Calculated properties

At the optB88-vdW//r2SCAN+rVV10 level, the reaction [C4H6O]H* + RuO4 → [C4H6O]ORuO2(OH)* at a full inhibitor layer of butanal (bound by butanal → C4H7O* + ½ H2; 3.8 per nm²) on clean (0001) facet of Ru (1.57 nm² cell) (remark: not checked against measurements; its electronic state is in doubt) shows a saddle-point energy relative to the isolated reactants of -0.54 eV.

According to ωB97M-V/SMD//B3LYP-D4, the 2nd TS for Si-N cleavage with HF2⁻(aq) as the etching species and the Si(CH3)2(NH2)-NHSiH3 cluster standing in for SiCN (3 further explicit waters, etchant at 1 mol/L, associative path; at this point: 2 H transfers) has a WBI(Si–N_leaving) of 0.61, an IAO net charge q(Si) of the central atom of 1.64 e and an IAO charge q(N) of the leaving atom of -0.98 e.